Compound & System & Functional & Remark & Core-level Ni 2p3/2 binding energy (from the Fermi level, calibrated to one measured line) [eV] \\
\hline
bare (010) surface of NiSi (space group Pnma, b < a and b < c) & surface Ni atom (bonded to 5 Si, and to Ga of the adsorbate; 0.1 Å above the adsorbate-free surface's top heavy atom) beside reacted GaMe3 (split into CH3Ga (on Ni and Si) and 2 × CH3 (on Si)), adsorbed at a surface density of 0.89 × 10¹⁴ per cm² & PBEsol ΔSCF on r2SCAN+rVV10 geometries & its lab check passed, but had no case like this; the thin slab distorts; the surface is metastable, as it has a lower form; its calibration, in a metal, may not carry over; other products may be lower & 853.05 \\